PBEsol run on ruthenium (Ru) (space group P63/mmc), Mo solute atom at the (0001) surface, unreconstructed vicinal (01-19) surface, close-packed A-type step (square microfacet), alternating A and B steps, average terrace width 10.5 Å, one Mo per 8.1 Å of step length, Mo adatom at an fcc hollow site on the terrace (remark: not checked against measurements; on a coarse k-mesh) finished: site energy referenced to the most favourable on-terrace adatom site = 0.48 eV
optB88-vdW//rev-vdW-DF2 run on CH3NH2(a) → CH2NH2(a) + H(a) on the Si-terminated (10-12) face of TaSi2 (remark: not checked against measurements) finished: surface reaction energy ΔE, each adsorbate in its own cell = -0.27 eV
LAK on r2SCAN geometries run on amorphous InGaZnO4 (a-InGaZnO4), Zn atom (bonded to 3 O and 1 H; to 4 O without the defect; 2.00 Å from the defect) at an O vacancy holding one H (charge +1; as H on metal; the missing O was bonded to 1 In, 1 Ga and 1 Zn; nearest metals Ga at 1.7 Å, Zn at 2.1 Å, In at 2.3 Å, Zn at 2.8 Å and Zn at 3.0 Å) (remark: such values missed their lab check; a learned potential made the glass) finished: ⁶⁷Zn quadrupole coupling C_Q (eQV_zz/h) = 42.1 MHz
G0W0@PBEsol on r2SCAN+rVV10 geometries run on rock-salt MgO, (111) film at +1% biaxial strain, space group R-3m (remark: not checked against measurements) finished: computed bandgap energy = 7.53 eV
rev-vdW-DF2 run on TS for inward diffusion of N at Mo(110), the most weakly bound atom of an adsorbed layer of 5.3 N atoms/nm² (3 per cell), with the others left on the surface, between its most stable site up to 2.15 Å deep and that 2.15 to 4.3 Å deep finished: frozen-host vibration frequency of the nitrogen atom for the softer of its two modes transverse to the path = 586 1/cm, higher frequency of the two N modes orthogonal to the reaction coordinate in a rigid host = 699 1/cm
r2SCAN+rVV10 on rescaled r2SCAN geometries run on tungsten (W) (space group Pm-3n), O–vacancy complex, the lowest of the inequivalent W sites, O next to 4 W, including the vacancy's formation, O taken from H2O with release of H2 (remark: not checked against measurements) finished: solution energy without ZPE correction = 4.16 eV, energy of solution corrected for zero-point vibrations using r2SCAN frequencies = 3.93 eV
transition-state theory on HSE06-D3(BJ)//r2SCAN+rVV10 run on amorphous Si3N4 with 4.3 NH2 and 4.3 NH per nm², carrying the product of N-H* + Ru(C6H6)(chd) → N-Ru(C6H6)(chd·H)*, H2 adsorbed, 10 Pa gas pressure, 1.16 nm² cell (remark: not checked against measurements; one patch of a glass that a learned potential made; the precursor's own reaction is doubtful; the slab has a lower form) finished: log10(θ) at adsorption-desorption equilibrium for the intact molecule, 250 °C, reactions ignored = -7.2
r2SCAN on r2SCAN+rVV10 geometries run on hydroxylated α-cristobalite SiO2(101) (single silanols, 4.9 OH/nm²), C atom (in a molecule with no bond to the surface; bonded to 3 H and C) of intact adsorbed acetic acid, coverage = 0.61/nm2 finished: Bader charge on C in the ground state = 0.02 e, final-state partial charge on C from Bader analysis, including the charge of the core hole = -1.12 e, extra electrons in the adsorbate's Bader volumes with the core hole relative to the ground state (overestimate of charge transfer) = 0.06
r2SCAN+rVV10 run on m-phase HfO2 (P21/c) containing indium at 6.25% and niobium at 6.25% of all cations, relaxed lattice parameters and positions (zero stress), one Hf28In2Nb2O64 SQS, no configurational averaging (remark: not checked against measurements) finished: ΔE vs. Pca2_1 = -36.4 meV per formula unit
harmonic transition-state theory on r2SCAN+rVV10//rev-vdW-DF2 run on elementary step Al(CH3)3I* + * → Al(CH3)2I* + CH3* on Cu(111) (remark: the same calculation in rev-vdW-DF2 missed its lab check on barriers; an adsorbate has partly split) finished: base-10 logarithm of the forward reaction rate constant in s⁻¹ at 200 °C = 3.7, base-10 logarithm of the forward reaction rate constant in s⁻¹ at 300 °C = 5.1, base-10 logarithm of the forward reaction rate constant in s⁻¹ at 400 °C = 6.1
HSE06 on r2SCAN geometries run on amorphous mixed oxide of indium, gallium and zinc in the atomic proportions 2:1:2, O atom (bonded to 3 In and 1 Zn; 3.11 Å from the defect) at interstitial H (charge +1; as a hydroxyl; nearest metals In at 2.6 Å, Zn at 2.7 Å, In at 2.7 Å, In at 2.7 Å and In at 2.8 Å) (remark: such values missed their lab check; a learned potential made the glass) finished: NQCC C_Q for ¹⁷O = -0.93 MHz
r2SCAN run on amorphous mixed oxide of indium, gallium and zinc in the atomic proportions 1:2:1, O atom (bonded to 2 In and 1 Ga; 3.19 Å from the defect) at interstitial H (charge +1; as a hydroxyl; nearest metals Ga at 2.5 Å, In at 2.7 Å, Zn at 2.7 Å, In at 2.9 Å and Ga at 2.9 Å) (remark: not checked against measurements; a learned potential made the glass; without the cell's charged background, about 0.2 eV higher per unit of positive charge; with the core hole its sign may differ) finished: initial-state O 1s core-level shift (CLS) from the mean O binding energy in the defect-free film = 0.02 eV, initial-state O 1s core-level binding energy shift relative to the same atom in the defect-free structure = -0.15 eV
r2SCAN run on V_O in an Ru(0001)/a-SiO2/Ru(0001) stack with 1.1 extra O atoms per nm², in the a-SiO2 dielectric, 6.0 Å from the terminating plane of the electrode at interface 1, first shell of 2 Si, density per area 10.5×10¹³ cm⁻² (remark: one site in one model) finished: defect charge state with EF aligned to the electrode Fermi level = 0.00 e, number of electrons donated to the metal gate by the defect, Bader partitioning = 0.00, closest Si-Si approach across the vacancy = 2.36 Å
r2SCAN run on zinc-blende CdS (space group F-43m), interstitial As (remark: the spin is unsure; a lower state may be missing; the guest may have taken a host atom's site) finished: N_unpaired (q = +3) = 0.0, N_unpaired (q = -1) = 0.0
RPBE//rev-vdW-DF2 run on the reaction CCHCHCCCHO* → CCHCHCCCO* + H* on Ir(211) finished: transition-state energy relative to the adsorbed reactant = 0.66 eV
LAK run on Zr3Al2 (space group P42/mnm), r2SCAN structure finished: a-axis ρ₀λ figure of merit in the constant-mean-free-path approximation = 22.8 ×10⁻¹⁶ Ω m², ρ₀λ product along c (constant mean free path approximation) = 11.1 ×10⁻¹⁶ Ω m², ρ×λ figure of merit (constant mean free path, from the isotropic average of the conductivity tensor) = 16.9 ×10⁻¹⁶ Ω m²